DFT results

When a surface Y atom (bonded to 5 O, and to Cl of the adsorbate; 0.9 Å below the adsorbate-free surface's top heavy atom; one of 3 alike) beside reacted HCl (split into Cl (on Y) and H (on O)) on pristine bixbyite-type Y2O3(111) (adsorbed at a surface density of 0.52 × 10¹⁴ per cm²) is calculated with r2SCAN ΔSCF on r2SCAN+rVV10 geometries (remark: its lab check passed, but had no case like this; its calibration, in a metal, may not carry over; other products may be lower; less sure for a transition metal in a compound), the Y 3d5/2 binding energy (referenced to the vacuum level of the adsorbate-free surface, calibrated to one measured line) is 161.08 eV.